First-principles data

At the GGA-PBEsol level, MnIn12 [Im-3] (at 2 GPa) shows an electronic density of states near the Fermi level (within about 0.4 eV) of 0.507 states/eV per atom, a spin polarization near EF of -17.93 % and a maximum spin magnetic moment on a single atom of 3.344 μB. At the GGA-PBEsol level, Ba3Al2GeSi [C2/m] shows an electronic density of states near the Fermi level (within about 0.4 eV) of 0.526 states/eV per atom and an energy difference ΔE with respect to the Imm2 ordered configuration of -0.269 meV atom⁻¹. At the r²SCAN level, ScMnGe [Pnma] (remark: not the ground state) shows an electronic density of states near the Fermi level (within about 0.4 eV) of 0.627 states/eV per atom, a spin polarization near EF of -33.92 %, a Hill shear modulus of 66.95 GPa, a VRH-averaged elastic modulus E of 161.1 GPa, a maximum spin magnetic moment on a single atom of 3.831 μB and a structural energy difference relative to the P6̄2m form of 3.73 meV atom⁻¹. According to r²SCAN-L, Cu₃TeF₈ [C222] has an electronic density of states near the Fermi level (within about 0.4 eV) of 0.413 states/eV per atom, a spin polarization near EF of -82.41 % and a maximum spin magnetic moment on a single atom of 0.317 μB. According to MVS, Ti₅MoFe₆ [Immm] (remark: doubtful) has an electronic density of states near the Fermi level (within about 0.4 eV) of 0.771 states/eV per atom, a spin polarization near EF of 10.89 % and a maximum spin magnetic moment on a single atom of 1.932 μB. At the AM05 level, NbPd3Ge2 [P63/mmc] (on the lattice of NbNi3Ge2) shows an electronic density of states near the Fermi level (within about 0.4 eV) of 0.575 states/eV per atom. According to SCAN+rVV10, ordered IrNiCuAl₀.₅Ga₂.₅ [I4mm] has an electronic density of states near the Fermi level (within about 0.4 eV) of 0.272 states/eV per atom. At the BEEF-vdW level, Mg2Sn5S5Se2 [R3m] (on the lattice of Mg2Pb5S5Se2) shows an electronic density of states near the Fermi level (within about 0.4 eV) of 0.047 states/eV per atom. According to HSE, W₆Si₃C₂N [P2] ((001) in-plane biaxial strain of +0.5%) has an electronic density of states near the Fermi level (within about 0.4 eV) of 0.335 states/eV per atom, an E_strain of 0.904 meV atom⁻¹ and a direction-averaged in-plane stress σip (positive for tension) of 2.304 GPa. According to HSE, CmPd₃ [Pm3̄m] (-1.5% [110] uniaxial strain) has an electronic density of states near the Fermi level (within about 0.4 eV) of 0.230 states/eV per atom and a maximum spin magnetic moment on a single atom of 6.780 μB. According to vdW-DF2, Mn3NbZn8 [P3m1] (at 15 GPa) has an electronic density of states near the Fermi level (within about 0.4 eV) of 0.620 states/eV per atom and a spin polarization near EF of -19.96 %. At the v2-sregTM level, C₁₀H₆As₄O₄ [Fmmm] shows an electronic density of states near the Fermi level (within about 0.4 eV) of 0.058 states/eV per atom.